Simulation summary

formula & case & functional & remark & result \\
\hline
Al substitution for Si at the (101) TB in MnP-type NiSi & one solute atom per 1.01 nm² & r²SCAN & not checked against measurements; the fracture surfaces are metastable & Rice-Wang change in the work of separation per solute atom (negative if embrittling) (solute at its most stable site on either fracture surface) 0.11 eV; change in the work of separation per area (solute at its most stable site on either fracture surface) 0.02 J/m²; free-surface segregation energy from a substitutional site in bulk NiSi (negative if bound) (solute at its most stable site on either fracture surface) -0.04 eV \\
P substituting for Co at the coincidence interface of Si-terminated CoSi2(111) with Ta-terminated WC-type TaN(0001) & one solute atom per 0.86 nm², matched at 7:12 surface cells, rotated by 10.9°, TaN strained by -2.2% and -2.2% & RPBE & the same calculation in r2SCAN missed its lab check; an idealized interface, with no sites tried inside the TaN; the conductor would break within itself first & Rice-Wang change in the work of separation per solute atom (negative if embrittling) (solute on the TaN fracture surface) -2.11 eV \\
Cu substituting for Si at the (211) twin boundary in C11b WSi2 & one solute atom per 0.85 nm² & RPBE & not checked against measurements & Rice-Wang change in the work of separation per solute atom (negative if embrittling) (solute at its most stable site on either fracture surface) 0.45 eV \\
Cu on the Al site at the coincidence interface between RuAl(110) and Ti-terminated TiN(111) & one solute atom per 1.64 nm², matched at 13:21 surface cells, rotated by 11.3°, TiN strained by 1.7% and -1.2% & RPBE & the same calculation in r2SCAN missed its lab check; an idealized interface, with no sites tried inside the TiN; the conductor would break within itself first & Rice-Wang change in the work of separation per solute atom (negative if embrittling) (solute on the RuAl fracture surface) 0.18 eV \\
W in hcp Ru at the symmetric tilt grain boundary with boundary plane (10$\bar{1}$3) and rotation axis [1$\bar{2}$10] & one solute atom per 0.67 nm² & GGA-PBEsol & only its sign in r2SCAN was checked against measurements & Rice-Wang change in the work of separation per solute atom (negative if embrittling) (solute left where the cleavage finds it) 0.54 eV \\
RuAl(110)/Ti(0001) coincidence interface containing interstitial carbon & one solute atom per 1.26 nm², matched at 10:18 surface cells, rotated by 5.3°, Ti strained by -2.2% and -4.2% & r²SCAN & this method missed its lab check; an idealized interface, with no sites tried inside the Ti; a lower, rearranged form isn't counted; the conductor would break within itself first & Rice-Wang change in the work of separation per solute atom (negative if embrittling) (solute on the Ti fracture surface) 0.09 eV; change in the work of separation per area (solute on the Ti fracture surface) 0.01 J/m² \\
N at the coherent interface of Cu(111) with two sheets of h-BN & one solute atom per 0.66 nm², matched at 1:1 surface cells, rotated by 0°, BN strained by 0.7% and 0.7% & r2SCAN+rVV10 & the same calculation in r2SCAN missed its lab check; an idealized interface, with no sites tried inside the BN; includes a transfer of charge that parted faces wouldn't have & Rice-Wang change in the work of separation per solute atom (negative if embrittling) (solute on the BN fracture surface) 3.61 eV; change in the work of separation per area (solute on the BN fracture surface) 0.88 J/m² \\
C at the bcc Mo Σ5 (210)[001] symmetric tilt GB & one solute atom per 0.89 nm² & RPBE & only its sign in r2SCAN was checked against measurements & Rice-Wang change in the work of separation per solute atom (negative if embrittling) (solute at its most stable site on either fracture surface) -0.18 eV \\
Cl occupying Ni sites at the coincidence-lattice interface of NiAl(110) against Ta-terminated TaN(0001) (WC structure) & one solute atom per 1.51 nm², matched at 13:20 surface cells, rotated by 16.1°, TaN strained by 1.5% and -0.6% & r²SCAN & this method missed its lab check; an idealized interface, with no sites tried inside the TaN; the host has moments that may be an artifact; the conductor would break within itself first & Rice-Wang change in the work of separation per solute atom (negative if embrittling) (solute on the TaN fracture surface) -4.89 eV; change in the work of separation per area (solute on the TaN fracture surface) -0.52 J/m² \\
Ti segregated to the coincidence interface between Ru(0001) and TiN(001) & one solute atom per 1.01 nm², matched at 16:11 surface cells, rotated by 4.3°, TiN strained by 3.1% and -0.2% & r²SCAN & this method missed its lab check; an idealized interface, with no sites tried inside the TiN & Rice-Wang change in the work of separation per solute atom (negative if embrittling) (solute on the TiN fracture surface) 3.80 eV; change in the work of separation per area (solute on the TiN fracture surface) 0.60 J/m² \\
S solute at the Σ9(221)[1$\bar{1}$0] STGB in fcc Cu & one solute atom per 0.77 nm² & GGA-PBEsol & only its sign in r2SCAN was checked against measurements & Rice-Wang change in the work of separation per solute atom (negative if embrittling) (solute at its most stable site on either fracture surface) -1.61 eV \\
Ti atom at the Cu/Ta$_{2}$N coincidence interface with Cu(111) parallel to Ta-terminated trigonal Ta$_{2}$N(0001) & one solute atom per 0.72 nm², matched at 13:9 surface cells, rotated by 13.9°, Ta2N strained by -1.2% and -1.2% & GGA-PBEsol & the same calculation in r2SCAN missed its lab check; an idealized interface, with no sites tried inside the Ta2N; the conductor would break within itself first & Rice-Wang change in the work of separation per solute atom (negative if embrittling) (solute on the Ta2N fracture surface) 0.57 eV \\